Simulation summary

We ran PBEsol ΔSCF on r2SCAN+rVV10 geometries on a surface Zn atom (bonded to 2 O and F, and to F of the adsorbate; 2.6 Å below the adsorbate-free surface's top heavy atom) beside intact adsorbed MoF6 on fluorinated wurtzite ZnO(10-10) slab, 11.9 F per nm² (coverage 0.75 × 10¹⁴ cm⁻²) (remark: its lab check passed, but had no case like this; the surface is metastable, as it has a lower form; partly dissociated, with a bond stretched by over 18%; at best metastable, as a reacted form is lower; a bond of the surface opens) and found that its ΔBE(Zn 2p3/2) vs. the substrate peak is 0.82 eV.